Simulation summary

Task: estimate the PBEsol result for AuCu3-type YIn3 (Pm-3m).
Answer: average linear CTE at 300 K from full quasi-harmonic PBEsol calculations 19.7 10⁻⁶/K, magnitude ratio of negative to positive mode contributions to the CTE at 300 K (PBEsol) 0.0 % and mismatch between the PBEsol mean linear thermal expansion coefficient at 300 K and 21 × 10⁻⁶ K⁻¹ 3.3 10⁻⁶/K
When YIn3 (Pm-3m) is measured, the linear thermal expansion coefficient is 18.2 10⁻⁶/K (293 K, X-ray diffraction).

Task: estimate the PBEsol result for cubic La-Ru-Al compound La5Ru3Al2 (I213).
Answer: average linear CTE at 300 K from full quasi-harmonic PBEsol calculations 10.7 10⁻⁶/K and magnitude ratio of negative to positive mode contributions to the CTE at 300 K (PBEsol) 0.0 %

Q: What does PBEsol give for SrPt4Ge12 (Im-3)?
A: The average linear CTE at 300 K from full quasi-harmonic PBEsol calculations is 9.9 10⁻⁶/K and the degree of cancellation of the positive part of the thermal expansion by negative-γ phonon modes at 300 K with the PBEsol functional is 8 %.

Task: estimate the PBEsol, fully quasi-harmonic result for rhombohedral MgTi3N4 (magnesium titanium nitride) (R-3m).
Answer: average linear CTE at 300 K from full quasi-harmonic PBEsol calculations 9.0 10⁻⁶/K